formula, space group, case, method, remark, result
"Ge(111), with one H on each top Ge atom", -, "etch step (*Ge)GeH3 + HF(g) + H2O(g) → *GeH + GeH3F(g) + H2O(g) (HF breaking the last Ge-Ge back bond, with H2O as the proton's relay), 1.25 nm² cell", HSE06-D3(BJ)//r²SCAN+rVV10, not checked against measurements, "co-adsorption energy of both molecules before reaction (negative if bound) -0.69 eV; reaction energy (from the separated reactants to the separated products) 0.33 eV; reaction energy (from the separated reactants to the adsorbed products, before desorption) -0.25 eV; desorption energy of both gaseous products 0.57 eV"
tetragonal Al3Nb, I4/mmm, "B trapped at a vacancy of Nb, B next to 4 Al and 1 Nb", r²SCAN+rVV10 on rescaled r²SCAN geometries, not checked against measurements; a site further from the vacancy may bind it more, "binding energy of interstitial B to the vacancy (positive if they attract, without zero-point energy) -0.21 eV; binding energy of interstitial B to the vacancy (positive if they attract, with zero-point energy from r2SCAN) -0.17 eV"
adsorbate-free Ag(111) surface, -, "ordered monolayer of the carboxylic acid C3H6O2 (R-COOH → RCOO* + ½ H2, R = ethyl), 4.63 molecules per nm², 1 per cell", rev-vdW-DF2, this kind of calculation missed its lab check; such changes were mostly too negative, change in work function on coating -0.16 eV
zinc blende GaAs, F-43m, "Au(i), charge +1", r2SCAN, such values missed their lab check; one k-point can split like atoms by about 0.3 eV, initial-state As 3d binding-energy shift from the perfect crystal (mean over 3 atoms 2.5 Å from the defect's centre) 0.41 eV; initial-state As 3d binding-energy shift from the perfect crystal (one atom 3.6 Å from the defect's centre) 0.26 eV; initial-state As 3d binding-energy shift from the perfect crystal (mean over 3 atoms 3.7 Å from the defect's centre) 0.26 eV; initial-state As 3d binding-energy shift from the perfect crystal (one atom 4.7 Å from the defect's centre) 0.31 eV
SiO2 layer on the (110) surface of silicon, -, Si atom (bonded to 4 Si at 2.34 to 2.36 Å; 3.8 Å from the defect's centre; 6.5 Å into the Si from the other interface) at a Si vacancy (charge -1; spin moment 1 μB; 8.6 Å into the Si from the interface) in a stack, PBEsol ΔSCF on HSE06 geometries, atoms' shifts narrowly missed their lab check; one small model of the interface; the frozen core made Si's shifts 12% too large in test molecules, initial-state part of the Si 2p shift (relative to the same atom without the defect) -0.35 eV; final-state (screening) part of the Si 2p shift (relative to the same atom without the defect) -0.04 eV
clean (100) surface of MgO, -, "F atom (bonded to C; F-C 1.37 Å) of intact adsorbed hexafluorobutadiene, coverage 0.71 per nm²", r²SCAN on r²SCAN+rVV10 geometries, "at best metastable, as a reacted form is lower", "Bader charge of F (ground state) -0.65 e; Bader charge of F (with the core hole, counting its charge) 0.06 e; adsorbate's gain of Bader electrons with the core hole (which overstates the charge transfer) 0.15"
Mn segregated to the (21-31) twin boundary of hcp Ru, -, "most stable site, one solute atom per 0.93 nm²", r2SCAN, -, shortest Mn-Ru distance from the solute 2.37 Å; Bader charge of the Mn solute 0.67 e; Hirshfeld magnetic moment of the Mn solute 3.11 μB; Voronoi volume of the Mn solute 14.0 Å³
α-Ga2O3 (R-3c) with Cl on 4.17% of the O sites (2.6×10²¹ cm⁻³), -, "periodic array of neutral dopants, at the undoped r2SCAN lattice, no spin-orbit coupling", TASK on r²SCAN geometries, the same calculation in HSE06 missed its lab check, optical effective mass along c (undoped host with as many electrons in rigid bands) 0.567 m_e; optical effective mass perpendicular to c (undoped host with as many electrons in rigid bands) 0.526 m_e
chlorinated alpha-Al2O3 (0001) with 5.1 terminal Cl per nm² plus 5.1 bridging OH per nm², -, "C atom (in C4H13N2Si; bonded to 3 H and N; C-N 1.50 Å; one of 2 alike) of the adsorbed product of the step O-H* + SiH(NMe2)3 → O-SiH(NMe2)2* + HNMe2, coverage 0.73 per nm²", PBEsol ΔSCF on r²SCAN+rVV10 geometries, not checked against measurements; the product may have lower forms, core-level C 1s binding-energy shift (relative to C bonded to 3 H and N in gaseous SiH(NMe2)3) 1.21 eV
IrO2, P42/mnm, "Ar trapped at a vacancy of O, Ar next to 3 Ir and 6 O", r2SCAN, -, Bader charge of Ar 0.08 e; Bader volume of Ar 13.8 Å³
clean (111) surface of CuO, -, "reaction CuCl2* + TMEDA(g) → CuCl2(TMEDA)* (TMEDA = tetramethylethylenediamine) at a top Cu atom (originally bonded to 3 O), 1.39 nm² cell", rev-vdW-DF2//r²SCAN+rVV10, not checked against measurements; a state may be metastable; another spin state is close in energy; its electronic state is in doubt; r2SCAN+rVV10 distorts this crystal's cell, reaction energy of the ligand's uptake -1.21 eV
reaction Si3H8* → SiH3SiH2* + SiH3* on Co/Si-terminated CoSi(100) precovered with 1.3 iPr-amd per nm², -, "1.56 nm² cell, iPr-amd: N,N'-diisopropylacetamidinate", RPBE//rev-vdW-DF2, an adsorbate has partly split; an adsorbed state may be short-lived; it may split as it lands, activation barrier from the adsorbed reactant 0.46 eV